Simulation summary

compound & space group & system & method & remark & ΔE_f [eV] \\
\hline
BiSb2GaSe6 & - & neutral Se-on-Sb antisite (6-fold site) in a sheet, 20-atom cell, from the pure elements & HSE06 & doubtful: it includes the strain energy of another functional's geometry & 1.34 \\
InGa4AsSb4 & Cm & V_Ga⁰ (next to 1 As and 3 Sb), vs. pure elements, 30 atoms/cell & LDA & doubtful: it includes the strain energy of another functional's geometry & 2.45 \\